crystal; symmetry; system; functional; remark; result
ZrCo4Pd; F-43m; neutral C interstitial, 24-atom cell; PBEsol+DMFT; -; "maximum long-time d-shell magnetic moment in the paramagnetic phase 0.772 μ_B; maximum short-time (τ = 0) d-shell moment 1.595 μ_B"
Hf3N2O3; #36; -; r2SCAN+D3(BJ)-ATM; -; "calculated largest energy gap near the Fermi level 3.736 eV; calculated ε(lowest unoccupied) − ε(highest occupied) 3.736 eV"
ZrW2MoS6Te2; #44; -; rev-vdW-DF2; doubtful: it includes the strain energy of another functional's geometry; E_form -0.87 eV atom⁻¹
Ir8SiO15; #1; far pair; PET-OMAD-S (machine-learned potential); -; pair binding energy (negative = bound) -0.442 eV